HSE06 + transition-state theory with r²SCAN prefactors gives interstitial H in amorphous InGaZnO4 of low density (5.53 g/cm³) (168-atom sample no. 7) (remark: a learned potential made the glass; the activation energy is too high, to judge by measurements) a log10 of the defect's diffusivity in cm²/s (at 100 °C, Fermi level at the conduction band minimum, with trapping at charge -1) of -17.0, a log10 of the defect's diffusivity in cm²/s (at 200 °C, Fermi level at the conduction band minimum, with trapping at charge -1) of -13.7, a log10 of the defect's diffusivity in cm²/s (at 300 °C, Fermi level at the conduction band minimum, with trapping at charge -1) of -11.5 and a log10 of the defect's diffusivity in cm²/s (at 400 °C, Fermi level at the conduction band minimum, with trapping at charge -1) of -10.0.